{"formula": "BCuHgSe₄Zn", "sg": "No. 82", "case": "-0.5% [100] uniaxial strain", "xc": "GGA-PBEsol", "atomic volume [Å3/atom]": 20.5}
{"formula": "GaAl4As2Sb3", "sg": "I-4m2", "xc": "GGA-PBEsol", "atomic volume [Å3/atom]": 26.6}
{"formula": "HfMn₂Ru₂Ti₂Zr", "sg": "No. 115", "xc": "r²SCAN", "remark": "doubtful", "atomic volume [Å3/atom]": 15.4}
{"formula": "AlGaHf₆N", "sg": "No. 156", "xc": "PET-OMat-S (machine-learned potential)", "atomic volume [Å3/atom]": 18.4}